Computed values

revPBE run on ordered Ta0.5Nb0.5B2 (Immm, No. 71) finished: calculated band-gap energy = 0.00 eV